DFT results

[PBEsol] Nb6MoRh intermetallic (Cmmm): wavenumber of the lowest-lying optical phonon at the Brillouin zone centre (negative if imaginary) = 142.4 cm-1, total EPC strength λ = 0.304, electron mean free path at room temperature = 9.748 nm
[r²SCAN] pyrochlore Lu2Ti2O7, (001) plane strained biaxially by +1%, remaining dimensions unchanged: wavenumber of the lowest-lying optical phonon at the Brillouin zone centre (negative if imaginary) = -40.11 cm-1, average high-frequency dielectric constant = 5.481, orientationally averaged refractive index in the long-wavelength limit = 2.341, double refraction (ne − no) = -0.009